When Re2SeTe3 in P-1 is calculated with r2SCAN+D3(BJ), the harmonic mean of the directional hole effective masses is 0.611 mₑ. When the (001) surface of α-TeVO4 in P21/c (12.1 Å film) is calculated with r2SCAN+rVV10 (remark: doubtful: it includes the strain energy of another functional's geometry), the surface energy σ is 0.68 J/m². We ran HSE06 hybrid DFT on nitrogen incorporated on the carbon sublattice (N<sub>C</sub>) (site 1 of 2) in Mo<sub>2</sub>C in P-31m (1-in-9 replacement) and found that its DOS near E<sub>F</sub> (about ±0.4 eV) is 0.519 states/eV per atom. We ran r2SCAN meta-GGA on tetragonal CaMnNiP2 in I-4m2 (remark: doubtful: it relaxed to a cell whose proportions differ from the given one's by over 8%) and found that its B<sub>0</sub> is 91 GPa. When the (100) surface of MnPdNiGa in I-4m2 (7.6 Å film) is calculated with r2SCAN meta-GGA, the vacuum work function is 4.43 eV. We ran r2SCAN meta-GGA on the neutral oxygen vacancy (V<sub>O</sub>) (next to 1 Cr, 1 Mn and 1 Te) in MnCr<sub>2</sub>TeO<sub>8</sub> in Cmmm (24-atom supercell, referenced to the pure elements) (remark: not the ground state; doubtful: it includes the strain energy of another functional's geometry) and found that its formation energy is 2.68 eV. When IrRhZnAl in P-43m is calculated with r2SCAN meta-GGA, the B<sub>0</sub> is 224 GPa. When nickel incorporated on the manganese sublattice (Ni<sub>Mn</sub>) in MnAl in P4/mmm (doped with 25% nickel) is calculated with DFT (PBEsol), the unit-cell parameter a is 2.894 Å, the unit-cell edge length c is 2.893 Å, the average distance from the dopant site to its 12 nearest neighbors is 2.635 Å and the relative change in volume per atom is -5.110 %. When HfTiFe<sub>2</sub>Ir<sub>2</sub>Ga<sub>2</sub> in P-4m2 is calculated with HSE06 hybrid DFT, the calculated largest gap near E<sub>F</sub> is 1.224 eV and the calculated energy gap between occupied and unoccupied states is 1.224 eV. We ran DFT (PBEsol) on Pd substituting for Rh (14-fold site) in Ti2FeRh5B2 in P4/mbm (1 in 20) and found that its ΔE<sub>sub</sub> is 0.57 eV. When a 2D form of InSbGeTe<sub>4</sub> in R3m (2L) is calculated with r2SCAN+rVV10 (remark: doubtful), the E<sub>vac</sub> − E<sub>VBM</sub> is 5.49 eV. When Ti<sub>4</sub>Au<sub>4</sub>Al<sub>3</sub>In in Imm2 is calculated with r2SCAN meta-GGA, the average distance from In to its 11 nearest neighbors is 2.897 Å.